formula & system & method & remark & core-level Zn 2p binding-energy shift (relative to its element's mean in the defect-free film) [eV] \\
\hline
amorphous phase of In-Ga-Zn-O with 4:2:3 cation stoichiometry & Zn atom (with a share of the trapped electrons; neighbours O at 1.91, 1.98 and 2.33 Å; nearest metal Ga at 2.50 Å; 1.72 Å from the defect) at an O vacancy (charge 0; the missing O was bonded to 1 In, 1 Ga and 2 Zn; nearest metals Ga at 1.5 Å, Zn at 1.7 Å, Zn at 2.1 Å, In at 2.4 Å and Zn at 3.4 Å) & HSE06 ΔSCF on r²SCAN geometries & not checked against measurements; a learned potential made the glass & 0.37 \\
amorphous gallium-zinc oxide (1:1 Ga:Zn) & Zn atom (with a share of the trapped electrons; neighbours O at 1.94, 1.94 and 2.03 Å; nearest metal Ga at 2.36 Å; 5.75 Å from the defect) at interstitial H (charge -1; as a hydroxyl; nearest metals Ga at 2.4 Å, Zn at 2.5 Å, Zn at 2.5 Å, Ga at 2.8 Å and Ga at 3.0 Å) & LAK ΔSCF on r²SCAN geometries & not checked against measurements; a learned potential made the glass; metals trap two of the electrons; without the cell's charged background, about 0.2 eV higher per unit of positive charge & -0.74 \\
amorphous phase of In-Ga-Zn-O with 3:1:1 cation stoichiometry & Zn atom (with a share of the trapped electrons; neighbours O at 1.95 and 2.04 Å; H at 1.68 Å; nearest metal In at 2.57 Å; 1.68 Å from the defect) at an O vacancy holding one H (charge -1; as H on metal; the missing O was bonded to 2 In and 2 Zn; nearest metals Zn at 1.7 Å, Zn at 1.9 Å, In at 2.4 Å, Zn at 2.5 Å and Ga at 3.2 Å) & HSE06 ΔSCF on r²SCAN geometries & not checked against measurements; a learned potential made the glass; it may ionize in a larger cell; metals trap two of the electrons, and in HSE06 such forms are almost never as stable as charge +1; includes a lasting rearrangement of the glass; without the cell's charged background, about 0.2 eV higher per unit of positive charge & 0.09 \\
amorphous phase of In-Ga-Zn-O with 2:1:2 cation stoichiometry & Zn atom (neighbours O at 1.90, 1.97 and 1.99 Å; H at 1.84 Å; nearest metal In at 2.97 Å; 1.84 Å from the defect) at an O vacancy holding two H (charge +2; as one H on metal and a hydroxyl; the missing O was bonded to 3 In and 1 Zn; nearest metals Zn at 1.9 Å, In at 2.1 Å, In at 2.2 Å, Ga at 3.7 Å and In at 3.8 Å) & HSE06 ΔSCF on r²SCAN geometries & not checked against measurements; a learned potential made the glass; without the cell's charged background, about 0.2 eV higher per unit of positive charge & 0.73 \\